Calculated properties

Formula & Space group & Case & Functional & Remark & Work function [eV] \\
\hline
FeCo4 & - & (0001)-oriented film, ~8 Å slab cut parallel to {111} of the cubic parent structure, with Pt occupying the outermost Co sites & WC & - & 4.54 \\
TiGe2 & - & (0001) film, about 11 Å thick, with V for the outermost Ti & r²SCAN & doubtful & 4.39 \\
AuAg2S2(1 0 1) & I4/mmm & film thickness 10.8 Å & HSE06 & doubtful & 5.77 \\
Ru3Co2Ni2(0001) & R-3m & film thickness 14.3 Å & BEEF-vdW & - & 4.88 \\